We ran HSE on a (0 0 1)-oriented surface of orthorhombic Ba2CaN4W in Fddd (terminated by Ba over Ca, from the bulk band edges) and found that its ionisation energy is 2.54 eV. We ran r²SCAN+U on a (1 1 1)-oriented surface of cubic Ba2CoO6U in Fm-3m (terminated by half a plane of Co over BaO3, from the bulk band edges) and found that its ionisation energy is 4.46 eV. When a (1 1 2)-oriented surface of tetragonal ordered Cd0.5Zn0.5Se in P-4m2 (terminated by Se over CdZn, from the bulk band edges) is calculated with r²SCAN+rVV10, the ionisation energy is 5.88 eV. When a (1 1 1)-oriented surface of cubic O6ScY3 in Ia-3 (terminated by 3 O over 3 O and 3 O, from the bulk band edges) is calculated with r²SCAN, the ionisation energy is 6.18 eV.